- 3C-SiC in F-43m, interstitial Ni, charge +1, 1 unpaired electron: HSE06 Ni–Si distance for the 2 nearest Si atoms among the neighbors of Ni and of its initial site 2.22 Å, longitudinal force constant between Ni and each of the 2 nearest Si atoms neighboring it or its starting site 7.8 eV/Å², 3rd shortest Ni–Si distance, counting neighbors of Ni and of its unrelaxed position 2.27 Å, Ni–Si bond-stretching force constant (3rd closest Si atom among the neighbours of Ni and of its original site) 5.6 eV/Å², interatomic distance between Ni and the 4th nearest of the silicon atoms neighboring it or its starting position 2.32 Å, Ni–Si stretching force constant for the 4th nearest Si among the neighbors of Ni and of its initial site 5.0 eV/Å²